We ran DFT (r2SCAN) on orthorhombic Nb2LiO5 (#63) and found that its Drude plasma energy is 1.9 eV, its RMS Fermi speed is 0.35 ×10⁶ m/s, its ω_log is 35 meV, its λ-weighted rms phonon frequency √⟨ω²⟩ is 46 meV, its product λ⟨ω²⟩ of electron-phonon coupling strength and mean-square phonon energy is 490 meV² and its λ-weighted median phonon energy is 37 meV.
When orthorhombic BaTeS3 (#33) is calculated with r2SCAN+rVV10 and r2SCAN, the mean LO phonon frequency ωLO is 26 meV.